compound; symmetry; method; remark; result
ordered Zr0.5Ti0.5VSi; P4mm, no. 99; PET-MAD-S 1.6 (machine-learned potential); -; "elastic stiffness constant C11 178.3 GPa; elastic stiffness constant C12 181.2 GPa; elastic stiffness constant C13 80.78 GPa; elastic stiffness constant C33 285.7 GPa; elastic stiffness constant C44 85.73 GPa"
K2SrSiO4; I-42m; DFT-PBEsol; -; "elastic stiffness constant C11 109.7 GPa; elastic stiffness constant C12 3.03 GPa; elastic stiffness constant C13 22.89 GPa; elastic stiffness constant C33 156.8 GPa; elastic stiffness constant C44 6.47 GPa"
PdV; Pm-3m, no. 221; DFT-PBEsol; doubtful: the cell is unstable against strain in DFT; "elastic stiffness constant C11 105.0 GPa; elastic stiffness constant C12 200.8 GPa; elastic stiffness constant C44 98.32 GPa"
CdCN2; C2/m, no. 12; DFT-PBEsol; -; "elastic stiffness constant C11 119.4 GPa; elastic stiffness constant C12 61.51 GPa; elastic stiffness constant C13 81.24 GPa; elastic stiffness constant C33 264.3 GPa; elastic stiffness constant C44 11.79 GPa"
HfMnPtRh; F-43m, no. 216; DFT-PBEsol; doubtful: the cell is unstable against strain in DFT; "elastic stiffness constant C11 121.2 GPa; elastic stiffness constant C12 223.3 GPa; elastic stiffness constant C44 83.33 GPa"
VTaNb; I4mm, no. 107; PET-OMat-S (machine-learned potential); -; "elastic stiffness constant C11 223.1 GPa; elastic stiffness constant C12 147.8 GPa; elastic stiffness constant C13 149.5 GPa; elastic stiffness constant C33 223.7 GPa; elastic stiffness constant C44 -2.02 GPa"
Ta2Pd; I4/mmm, no. 139; EAM (force field); doubtful: it relaxed to a cell whose proportions differ from the given one's by over 8%; "elastic stiffness constant C11 318.6 GPa; elastic stiffness constant C12 36.24 GPa; elastic stiffness constant C13 131.9 GPa; elastic stiffness constant C33 226.6 GPa; elastic stiffness constant C44 45.99 GPa"
MgRhZnGa; F-43m, no. 216; PET-OMAD-S (machine-learned potential); -; "elastic stiffness constant C11 108.8 GPa; elastic stiffness constant C12 117.5 GPa; elastic stiffness constant C44 67.58 GPa"
BaGeF4; P4/mmm, no. 123; DFT-PBEsol; doubtful: the cell is unstable against strain in DFT; "elastic stiffness constant C11 109.3 GPa; elastic stiffness constant C12 57.57 GPa; elastic stiffness constant C13 54.40 GPa; elastic stiffness constant C33 135.2 GPa; elastic stiffness constant C44 -10.91 GPa; G_VRH 16.00 GPa"
CuPdP; P4/nmm; DFT-PBEsol; doubtful: the cell is unstable against strain in DFT; "elastic stiffness constant C11 192.4 GPa; elastic stiffness constant C12 152.6 GPa; elastic stiffness constant C13 145.8 GPa; elastic stiffness constant C33 262.2 GPa; elastic stiffness constant C44 -127.0 GPa"
ZrAgCu; I4mm; SevenNet-l3i5 (machine-learned potential); -; "elastic stiffness constant C11 94.13 GPa; elastic stiffness constant C12 107.7 GPa; elastic stiffness constant C13 104.3 GPa; elastic stiffness constant C33 154.1 GPa; elastic stiffness constant C44 52.94 GPa"
CuInGe; F-43m, no. 216; PET-OMAD-S (machine-learned potential); -; "elastic stiffness constant C11 63.83 GPa; elastic stiffness constant C12 73.23 GPa; elastic stiffness constant C44 -6.20 GPa"
LiNbS3; R3c, no. 161; DFT-PBEsol; doubtful: the cell is unstable against strain in DFT; "elastic stiffness constant C11 49.73 GPa; elastic stiffness constant C12 69.58 GPa; elastic stiffness constant C13 36.19 GPa; elastic stiffness constant C33 93.17 GPa; elastic stiffness constant C44 -91.71 GPa"
MgPd3Co2; P-3m1; EAM (force field); doubtful: the cell is unstable against strain in DFT; "elastic stiffness constant C11 211.9 GPa; elastic stiffness constant C12 126.9 GPa; elastic stiffness constant C13 100.5 GPa; elastic stiffness constant C33 157.6 GPa; elastic stiffness constant C44 14.62 GPa"
Rh3Hg2Sb; P-3m1, no. 164; hybrid DFT (HSE06); doubtful: the cell is unstable against strain in DFT; "elastic stiffness constant C11 225.2 GPa; elastic stiffness constant C12 163.4 GPa; elastic stiffness constant C13 125.4 GPa; elastic stiffness constant C33 245.3 GPa; elastic stiffness constant C44 -0.65 GPa"
CaZnO2; P-4m2, no. 115; DFT-PBEsol; doubtful: the cell is unstable against strain in DFT; "elastic stiffness constant C11 166.6 GPa; elastic stiffness constant C12 187.8 GPa; elastic stiffness constant C13 76.78 GPa; elastic stiffness constant C33 55.18 GPa; elastic stiffness constant C44 19.56 GPa"